Simulation summary

Calculations on the splitting of surface-bound TaF5 into adsorbed TaF4 and one fluorine adatom on the silicon-terminated (10-12) face of TaSi2 precovered with 7.9 chlorine atoms per square nanometer (1.53 nm² cell) with rev-vdW-DF2 (remark: the surface itself rearranges; counts from the reactant's rearranged layer; the top may be too high, as its layer is in a higher form than the reactant's; may include a further rebuilding of the surface) yield a Ta-F distance in the transition state (breaking bond) of 2.59 Å, a magnitude of the transition state's imaginary frequency (rigid slab) of 51 cm-1, a net Bader charge on the adsorbate in the transition state of -0.60 e and a zero-point correction to the forward barrier of 0.00 eV.